First-principles data

InGaZnO4 (amorphous, quench rate = 270 K/ps), O atom (bonded to 3 In and 1 Ga at 1.89 to 2.38 Å), sample 6, generated by quenching, no defect introduced; HSE06 on r2SCAN geometries (remark: such values missed their lab check; a learned potential made the glass); ¹⁷O QCC (C_Q): -2.49 MHz